Calculated properties

We ran DFT-PBEsol on FePSe (P2₁/c, no. 14) (-1.5% uniaxial strain along [001]) and found that its E(ε) − E(0) is 3.658 meV/atom and its uniaxial stress (tension positive) is -5.403 GPa.
When CdC₂N₂S₂ (C2/c, no. 15) is calculated with DFT-PBEsol, the theoretical electronic band gap is 2.50 eV.
When Sn₅Pb₄Si₃ (P3m1, no. 156) (at 1 GPa) is calculated with DFT-PBEsol, the mean density of states in a window of roughly ±0.4 eV centred on E_F is 0.246 states/eV per atom.
We ran DFT-PBEsol on VFe₂Ni₅ (I4/mmm, no. 139) (remark: doubtful) and found that its theoretical electronic band gap is 0.00 eV.